- bare Ru(0001) surface, reaction Ir(MeCp)(chd) → C12H14Ir* + H* (by C-H scission; Ir(MeCp)(chd) = (1,3-cyclohexadiene)(methylcyclopentadienyl)iridium), cell footprint 1.01 nm²: rev-vdW-DF2//r²SCAN+rVV10 (remark: r2SCAN+rVV10 missed its lab check on barriers; a higher saddle may lie on the way; crowded by its periodic images) energy of the transition state with respect to the separated reactants -2.18 eV
- bare Cu(111) surface, reaction [C6H6N]* + SiH(NMe2)3 → NMe2* + [C6H6N]SiH(NMe2)2 (SiH(NMe2)3 = tris(dimethylamino)silane) at a full inhibitor layer of aniline (bound by aniline → C6H6N* + ½ H2; 5.4 per nm²), less one molecule per cell,, cell footprint 1.48 nm²: r²SCAN+rVV10 (remark: not checked against measurements; a lower path may exist; a surface atom is drawn up, over an unknown barrier; an inhibitor lifts off the surface, over an unknown barrier; from a constrained structure, not a true saddle) energy of the transition state with respect to the separated reactants 3.90 eV, activation barrier from the adsorbed state 4.46 eV
- hydroxylated monoclinic HfO2(-111) slab with a terminal OH density of 2.3 nm⁻² and a bridging OH density of 2.3 nm⁻², reaction O-[C3H9Si]* + Ru(EtCp)2 → O-Ru(EtCp)* + [C3H9Si]EtCp (Ru(EtCp)2 = bis(ethylcyclopentadienyl)ruthenium) at a full inhibitor layer of (dimethylamino)trimethylsilane (bound by SiMe3(NMe2) + H* → SiC3H9* + C2H7N; 3.1 per nm²), less one molecule per cell,, cell footprint 1.31 nm²: rev-vdW-DF2//r²SCAN+rVV10 (remark: not checked against measurements; from a constrained structure, not a true saddle; the reference layer relaxed to a lower form) energy of the transition state with respect to the separated reactants 3.92 eV, activation barrier from the adsorbed state 4.35 eV
- bare Co(0001) surface, reaction MoO2Cl2 → MoO2Cl2* (between the inhibitors) at a full inhibitor layer of butanal (bound by butanal → C4H7O* + ½ H2; 6.1 per nm²), less one molecule per cell,, cell footprint 1.47 nm²: rev-vdW-DF2//r²SCAN+rVV10 (remark: not checked against measurements; the inhibitors move aside, over an unknown barrier; the reference layer relaxed to a lower form; the top may be a constrained point on the way into the layer) energy of the transition state with respect to the separated reactants 0.30 eV, activation barrier from the adsorbed state 0.68 eV
- bare TiN(100), reaction ZrCp(NMe2)3 → Zr(C5H5)(NMe2)2* + NMe2* (ZrCp(NMe2)3 = (cyclopentadienyl)tris(dimethylamido)zirconium) at a full inhibitor layer of aniline (bound by aniline → C6H6N* + ½ H2; 4.5 per nm²), less one molecule per cell,, 1.78 nm² cell: r²SCAN+rVV10 (remark: not checked against measurements) energy of the transition state with respect to the separated reactants 0.96 eV, activation barrier from the adsorbed state 1.74 eV, change in transition-state energy due to the inhibitor (inhibited − uninhibited, most favorable site on each) 2.61 eV, reaction energy from the separated reactants to the adsorbed products -0.58 eV
- bare W(110) surface, reaction [C6H5O]* + HfCl4 → Cl* + [C6H5O]HfCl3* at a full inhibitor layer of phenol (bound by phenol → C6H5O* + ½ H2; 2.7 per nm²), cell footprint 1.48 nm²: rev-vdW-DF2//r²SCAN+rVV10 (remark: not checked against measurements; the top may be a constrained point on the way into the layer) energy of the transition state with respect to the separated reactants -0.48 eV
- amorphous InGaZnO4 with 6.9 OH/nm², reaction Ru(PhEt)(Et-chd) → Ru(PhEt)* + Et-chd (Ru(PhEt)(Et-chd) = (1-ethyl-1,4-cyclohexadiene)(ethylbenzene)ruthenium), cell footprint 1.16 nm²: r²SCAN+rVV10 (remark: this method missed its lab check on barriers; a lower path may exist; one patch of a glass that a learned potential made; the saddle may be that of another motion; the slab has a lower form) energy of the transition state with respect to the separated reactants 0.36 eV
- model of the native oxide film on cobalt, wurtzite CoO(0001) with bridging OH at a surface density of 5.7 nm⁻², reaction MoO2Cl2 → MoO2Cl* + Cl* at a full inhibitor layer of butylphosphonic acid (bound by BuPO3H2 → PC4H10O3* + H*; 2.8 per nm²), cell footprint 1.40 nm²: rev-vdW-DF2//r²SCAN+rVV10 (remark: not checked against measurements; this method nearly closes the oxide's gap) energy of the transition state with respect to the separated reactants 0.19 eV, activation barrier from the adsorbed state 1.09 eV, change in transition-state energy due to the inhibitor (inhibited − uninhibited, most favorable site on each) 2.26 eV, reaction energy from the separated reactants to the adsorbed products -0.70 eV
- H–Si(110) (every top-layer Si singly H-terminated), reaction MoCl5 → MoCl4* + Cl* (opening one of the surface's Si-Si bonds), cell footprint 1.25 nm²: HSE06-D3(BJ)//r²SCAN+rVV10 (remark: r2SCAN+rVV10 missed its lab check on barriers; a higher saddle may lie on the way; a spin crossing wasn't calculated; other bonds change too) energy of the transition state with respect to the separated reactants 0.49 eV, largest step barrier relative to a minimum on the path 1.47 eV
- pristine C54-TiSi2(001), reaction [C2H5O]* + Hf(NMe2)4 → NMe2* + [C2H5O]Hf(NMe2)3 (Hf(NMe2)4 = tetrakis(dimethylamido)hafnium) at a full inhibitor layer of ethanol (bound by EtOH → C2H5O* + H*; 5.1 per nm²), less one molecule per cell,, cell footprint 1.57 nm²: optB88-vdW//r²SCAN+rVV10 (remark: not checked against measurements; a lower path may exist; from a constrained structure, not a true saddle; the slab has a lower form) energy of the transition state with respect to the separated reactants 0.63 eV, activation barrier from the adsorbed state 1.68 eV
- amorphous Al2O3 with 7.2 OH/nm², reaction [C6H5N]H* + MoO2(acac)2 → [C6H5N]MoO2(acac)* + Hacac (MoO2(acac)2 = bis(acetylacetonato)dioxomolybdenum) at a full inhibitor layer of aniline (bound by aniline + OH* → C6H6N* + H2O; 4.5 per nm²), cell footprint 1.11 nm²: r²SCAN+rVV10 (remark: not checked against measurements; from a constrained structure, not a true saddle; one patch of a glass that a learned potential made; the slab has a lower form) energy of the transition state with respect to the separated reactants 3.90 eV
- Si0.5Ge0.5(100), with OH on each dimer's Si and H on its Ge, on alternate sides of the row, reaction O-H* + HfCl4 → O-HfCl3* + HCl at a full inhibitor layer of (dimethylamino)trimethylsilane (bound by SiMe3(NMe2) + H* → SiC3H9* + C2H7N; 3.3 per nm²), less one molecule per cell,, 1.22 nm² cell: HSE06-D3(BJ)//r²SCAN+rVV10 (remark: not checked against measurements; one random arrangement of the alloy) energy of the transition state with respect to the separated reactants -0.40 eV, activation barrier from the adsorbed state 0.87 eV, change in transition-state energy due to the inhibitor (inhibited − uninhibited, most favorable site on each) 0.19 eV, reaction energy from the separated reactants to the adsorbed products -0.55 eV, ΔE_rxn (separated reactants → separated products) -0.33 eV